{"compound": "Ga3Al2NP4", "system": "(010)-oriented film, ca. 8 Å thick, in the ordered crystal's own setting, outermost P sites occupied by As", "method": "DFT (r2SCAN)", "electron affinity [eV]": 3.89}
{"compound": "RbNa4I5", "space_group": "C2/m", "system": "(100) surface, 13.4 Å film", "method": "DFT (PBEsol)", "electron affinity [eV]": 2.63}
{"compound": "Cu2HfS3", "space_group": "P21/m, monoclinic", "system": "(100)-oriented surface, t_film = 18.1 Å", "method": "DFT (PBEsol)", "electron affinity [eV]": 4.53}
{"compound": "BaHAt", "space_group": "P4/nmm, tetragonal", "system": "(100)-oriented surface, t_film = 11.8 Å", "method": "HSEsol", "electron affinity [eV]": 1.52}
{"compound": "Ta2S3", "space_group": "P21/m, monoclinic", "system": "(110)-oriented surface, t_film = 8.6 Å", "method": "r2SCAN+SOC", "electron affinity [eV]": 3.14}
{"compound": "Pb2SSe", "space_group": "I41/amd", "system": "(110) surface, 8.5 Å film", "method": "TASK", "electron affinity [eV]": 2.45}
{"compound": "KSnH", "space_group": "Ama2, orthorhombic", "system": "(100)-oriented surface, t_film = 7.0 Å", "method": "DFT (LDA)", "electron affinity [eV]": 1.88}
{"compound": "CaV3O8", "space_group": "C2/m", "system": "(110) surface, 4.7 Å film", "method": "vdW-DF2", "electron affinity [eV]": 5.92}
{"compound": "HCdOF", "space_group": "Pmn21, orthorhombic", "system": "(010)-oriented surface, t_film = 11.0 Å", "method": "hybrid DFT (HSE06)", "electron affinity [eV]": 4.06}
{"compound": "ordered Mg0.5Hg0.5S", "space_group": "Pmc21, orthorhombic", "system": "(010)-oriented surface, t_film = 14.0 Å", "method": "TASK", "electron affinity [eV]": 4.05}
{"compound": "In2F3", "space_group": "C2/m, monoclinic", "system": "(010)-oriented surface, t_film = 8.6 Å", "method": "DFT (r2SCAN)", "electron affinity [eV]": 3.59}
{"compound": "GaAl4As4Sb", "space_group": "I-4m2, tetragonal", "system": "(100)-oriented surface, t_film = 6.1 Å", "method": "r2SCAN+rVV10", "electron affinity [eV]": 4.97}
{"compound": "LiBaBi", "space_group": "P63/mmc, hexagonal", "system": "(11-20)-oriented surface, t_film = 5.0 Å", "method": "DFT (PBEsol)", "electron affinity [eV]": 2.27}
{"compound": "1T-HfS2", "space_group": "P-3m1", "system": "sheet, 1 layer", "method": "PBE0@PBE", "electron affinity [eV]": 4.38}
{"compound": "HCoOCl", "space_group": "P63mc, hexagonal", "system": "(11-20)-oriented surface, t_film = 4.9 Å", "method": "DFT (PBEsol)", "electron affinity [eV]": 5.69}
{"compound": "GeSbTe3", "space_group": "R-3", "system": "sheet, 2 layers", "method": "HISS", "electron affinity [eV]": 4.10}
{"compound": "MgCd2HgTe4", "system": "(11-20) film, about 9 Å thick", "method": "DFT (PBEsol)", "electron affinity [eV]": 3.95}
{"compound": "Sr2MgSb2", "space_group": "Cmc21, orthorhombic", "system": "(100)-oriented surface, t_film = 7.1 Å", "method": "DFT (r2SCAN)", "electron affinity [eV]": 3.25}
{"compound": "NaFeGe2O6", "space_group": "C2/c", "system": "(001) surface, 10.5 Å film", "method": "hybrid DFT (HSE06)", "remark": "not the ground state", "electron affinity [eV]": 5.46}
{"compound": "silver aluminum disulfide (AgAlS2)", "space_group": "Pna21, orthorhombic", "system": "(100)-oriented surface, t_film = 9.9 Å", "method": "OFR2", "electron affinity [eV]": 3.92}
{"compound": "MoO2", "system": "(111) film, about 8 Å thick, with S for the outermost O", "method": "hybrid DFT (HSE06)", "remark": "doubtful: the run may have ended in a false, metastable or unconverged electronic or spin state", "electron affinity [eV]": 5.32}
{"compound": "PbSnS2", "space_group": "Pmmn, orthorhombic", "system": "(010)-oriented surface, t_film = 5.8 Å", "method": "r2SCAN-L", "electron affinity [eV]": 2.70}
{"compound": "Na2PtS2", "space_group": "Immm, orthorhombic", "system": "(010)-oriented surface, t_film = 9.9 Å", "method": "r2SCAN+D3(BJ)-ATM", "electron affinity [eV]": 4.87}
{"compound": "ordered Sn0.25Ge0.75", "space_group": "C2, monoclinic", "system": "(100)-oriented surface, 16.7 Å film with H-terminated surfaces", "method": "hybrid DFT (HSE06)", "electron affinity [eV]": 3.69}
{"compound": "bismuth(III) phosphate (BiPO4)", "space_group": "Cmcm, orthorhombic", "system": "(100)-oriented surface, t_film = 3.5 Å", "method": "HSEsol", "electron affinity [eV]": 3.67}
{"compound": "Sr2ZnO2I2", "space_group": "I4/mmm, tetragonal", "system": "freestanding sheet, 2L", "method": "rVV10", "electron affinity [eV]": 4.05}
{"compound": "LaPdP", "space_group": "P63/mmc, hexagonal", "system": "(11-20)-oriented surface, t_film = 4.2 Å", "method": "DFT (PBEsol)", "electron affinity [eV]": 3.27}
{"compound": "LuYO4", "space_group": "Cm, monoclinic", "system": "(010)-oriented surface, t_film = 3.6 Å", "method": "r2SCAN+D3(BJ)-ATM", "electron affinity [eV]": 1.66}
{"compound": "In2Al3P4Sb", "space_group": "R3m, rhombohedral", "system": "(11-20)-oriented surface, t_film = 8.2 Å", "method": "LAK", "electron affinity [eV]": 3.91}
{"compound": "CsAuSe3", "space_group": "C2/c, monoclinic", "system": "(010)-oriented surface, t_film = 13.1 Å", "method": "hybrid DFT (HSE06)", "electron affinity [eV]": 3.42}
{"compound": "Cu2SnSSe2", "space_group": "Cmc21", "system": "(110) surface, 17.6 Å film", "method": "DFT (r2SCAN)", "electron affinity [eV]": 4.86}
{"compound": "RbPtO6I", "space_group": "P312, trigonal", "system": "(11-20)-oriented surface, t_film = 10.4 Å", "method": "hybrid DFT (HSE06)", "electron affinity [eV]": 4.77}